Q: What does HISS give for a free-standing 2D crystal of Pt$_{3}$NiO$_{8}$ (No. 166) (1-layer slab)?
A: The computed smallest direct gap is 2.857 eV.

Q: What does r2SCAN+D3(BJ)-ATM give for Re$_{2}$STe$_{3}$ (No. 2)?
A: The formation energy is -0.30 eV per atom.

Q: What does PBEsol give for SrAuSbTe$_{3}$ (No. 11)?
A: The lowest optical phonon at the zone centre (negative if imaginary) is 25.09 cm⁻¹.

Task: estimate the optB88-vdW result for MgCdTi$_{2}$N$_{4}$ (No. 7) (remark: doubtful: it includes the strain energy of another functional's geometry).
Answer: formation energy -1.43 eV per atom

Q: What does r2SCAN+rVV10 give for N substituting for S (site 2 of 5) in Hf2TaS5Te (P1) (1 in 20) (remark: doubtful: the cells may differ in a second way, such as a distortion that only some of them made, so their differences needn't come from the stated change)?
A: The density of states within about 0.4 eV of the Fermi level is 0.195 states/eV per atom.

Task: estimate the r2SCAN+D3(BJ) result for arsenic at the tellurium position (site 5 of 5) in Zr$_{4}$SnSe$_{5}$Te$_{5}$ (No. 156) (1-in-15 replacement).
Answer: lattice constant a 3.884 Å, lattice constant c 32.31 Å, mean distance from the doped site to its 3 nearest neighbours 2.672 Å and change in volume per atom -1.046 %

Q: What does r2SCAN+D3(BJ) give for Ce$_{6}$Ge$_{3}$Br$_{4}$Cl$_{2}$ (No. 12)?
A: The volume is 30.4 Å³ per atom.

Q: What does r2SCAN give for molybdenum at the chromium position in La$_{2}$CrAl$_{3}$ (No. 194) (1-in-6 replacement)?
A: The lattice constant a is 5.814 Å, the lattice constant c is 9.203 Å, the mean distance from the doped site to its 6 nearest neighbours is 2.801 Å and the change in volume per atom is -0.356 %.